First-principles data

DFT (LDA) run on In4Se3S [P3m1], Bi substituting for Se (site 1 of 3), 1 in 12 (remark: doubtful: it includes the strain energy of another functional's geometry) finished: substitution energy E_sub = 1.98 eV
PET-OMat-S (machine-learned potential) run on MgCaF4 [Cmmm], Ag substitutional on Mg, site fraction 1/4 finished: substitution energy E_sub = 7.02 eV
PBEsol+D3 run on 3C-SiC, Sn substitutional on Si, site fraction 1/27 (remark: doubtful: it includes the strain energy of another functional's geometry) finished: substitution energy E_sub = 3.07 eV
DFT-r2SCAN run on Ac2O2BrCl [P4mm], I substituting for Cl, 1 in 4 finished: substitution energy E_sub = 1.40 eV
DFT (LDA) run on Pt2SSe2Te, In substituting for Pt (next to 3 Se and 3 Te) in a sheet, 1 in 8 (remark: doubtful: it includes the strain energy of another functional's geometry) finished: substitution energy E_sub = -0.04 eV
vdW-DF-cx run on MgSiN2 [R-3m], Li substituting for Mg, 1 in 7 (remark: doubtful: it includes the strain energy of another functional's geometry) finished: substitution energy E_sub = 1.58 eV
DFT (LDA) run on ordered Sn0.25Si0.25Ge0.5 [R3m], In substitutional on Si, site fraction 1/7 finished: substitution energy E_sub = 0.11 eV
PET-OMat-S (machine-learned potential) run on HfMg2SiAs4 [I-4], Ga substitutional on Si, site fraction 1/4 finished: substitution energy E_sub = 0.01 eV
DFT-PBE run on ordered AlP0.5As0.5 [Pm], Se substitutional on As (site 2 of 3), site fraction 1/6 finished: substitution energy E_sub = 0.38 eV
r²SCAN+D3(BJ)-ATM run on Mo3NbAs4 [Pm], Ge substitutional on As (site 1 of 4), -1% biaxial strain in the (001) plane (indexed on the ordered cell), 1 in 16 (remark: doubtful: it includes the strain energy of another functional's geometry) finished: substitution energy E_sub = 0.56 eV
DFT (LDA) run on alpha-CdSO4, Ga substitutional on Cd, site fraction 1/4 (remark: doubtful: it includes the strain energy of another functional's geometry) finished: substitution energy E_sub = 0.93 eV
DFT (LDA) run on ordered In0.5Ga0.5P0.5Sb0.5 [P3m1], Cd substitutional on In, site fraction 1/9 finished: substitution energy E_sub = 0.07 eV
DFT-r2SCAN run on Nb2CAs MAX phase [P63/mmc], P substitutional on As, site fraction 1/8 finished: substitution energy E_sub = -0.45 eV
SevenNet-0+D3(BJ) (machine-learned potential) run on ordered HfGe0.5Si0.5O4 [C2], Zr substitutional on Hf (site 2 of 2), site fraction 1/4 finished: substitution energy E_sub = 0.68 eV
PET-OMat-S (machine-learned potential) run on Li6ZnO4 [P42/nmc], Ga substituting for Zn, 1 in 4 finished: substitution energy E_sub = 0.09 eV
optB88-vdW run on GeSi2N4 [Pm], C substitutional on N (site 2 of 8), site fraction 1/16 (remark: doubtful: it includes the strain energy of another functional's geometry) finished: substitution energy E_sub = 3.20 eV
MACE-MPA-0 (machine-learned potential) run on In2GaAsSb2 [P3m1], Se substituting for Sb (next to 1 Ga and 3 In), 1 in 8 finished: substitution energy E_sub = -0.62 eV
DFT-PBEsol run on SbNbTe4 [P2/m], Sn substitutional on Nb, site fraction 1/4 finished: substitution energy E_sub = 0.49 eV
DFT-PBEsol run on rhombohedral perovskite AlBiO3, Sn substitutional on Bi, site fraction 1/8 finished: substitution energy E_sub = 0.67 eV
DFT-PBEsol run on MoTaN2 [P3m1], P substitutional on N (site 2 of 4), site fraction 1/16 finished: substitution energy E_sub = 1.62 eV
SCAN run on Ga3Mg [P63/mmc], Cd substitutional on Mg, site fraction 1/6 (remark: doubtful: it includes the strain energy of another functional's geometry) finished: substitution energy E_sub = 1.05 eV
DFT-r2SCAN run on Mo2SeTe3 [P3m1], As substituting for Te (site 6 of 6), 1 in 18 (remark: doubtful: it includes the strain energy of another functional's geometry) finished: substitution energy E_sub = 0.65 eV
r²SCAN+SOC run on HfCoNiSi2 [C2/m], Al substituting for Si (next to 3 Co, 1 Ni and 1 Si), 1 in 12 (remark: doubtful: it includes the strain energy of another functional's geometry) finished: substitution energy E_sub = 1.02 eV
DFT (LDA) run on ordered Sc0.75In0.25N [Cmmm], Sn substitutional on In, site fraction 1/4 finished: substitution energy E_sub = 0.39 eV
SevenNet-0 (machine-learned potential) run on TaNbSe2Te2 [P-6m2], V substituting for Nb, 1 in 4 (remark: doubtful: it includes the strain energy of another functional's geometry) finished: substitution energy E_sub = 0.95 eV
WC run on ordered Sc0.6In0.4N [C2/m], Zr substitutional on In, site fraction 1/6 (remark: doubtful: it includes the strain energy of another functional's geometry) finished: substitution energy E_sub = -4.27 eV
MACE-MPA-0 (machine-learned potential) run on Al5AgTa2 [P4/mmm], Ga substitutional on Al (next to 2 Ag, 6 Al and 4 Ta), site fraction 1/20 finished: substitution energy E_sub = 0.18 eV
DFT (LDA) run on Al3Cu [P4/mmm], In substitutional on Al (next to 12 Al), site fraction 1/24 (remark: doubtful: it includes the strain energy of another functional's geometry) finished: substitution energy E_sub = 0.68 eV
WC run on cubic Hf3N4 [I-43d], O substitutional on N, site fraction 1/16 (remark: doubtful: it includes the strain energy of another functional's geometry) finished: substitution energy E_sub = -1.71 eV
DFT-PBE run on BAs, Al substitutional on B in a sheet, site fraction 1/16 finished: substitution energy E_sub = 0.13 eV
DFT (LDA) run on Ge3C [P-3m1], Sb substituting for Ge (next to 4 Ge), 1 in 24 (remark: doubtful: it includes the strain energy of another functional's geometry) finished: substitution energy E_sub = 1.49 eV
DFT-PBE run on Nb2SrPbO6 [Cmmm], P substitutional on O (2-fold site), site fraction 1/18 finished: substitution energy E_sub = 3.89 eV